Simulation summary

| compound | symmetry | case | method | result |
|---|---|---|---|---|
| RbLaSe2 | R-3m | on the lattice of RbLaS2 | WC | effective mass of electrons 0.53 m₀ |
| KHgH3 | Pm-3m | - | r2SCAN | formation energy per atom 0.03 eV/atom |
| orthorhombic Nb$_8$Sn$_3$AuC$_4$ | No. 44 | - | r2SCAN+SOC | volume 15.6 Å³ per atom |
| Sr2Ag2MnO2Se2 | I4/mmm | - | PBEsol | formation energy per atom -1.46 eV/atom |